DFT results

With PET-MAD-S 1.6 (machine-learned potential), we obtain for CdCuSi (space group P63/mmc) a lowest optical phonon at the zone centre (negative if imaginary) of 22.74 cm⁻¹.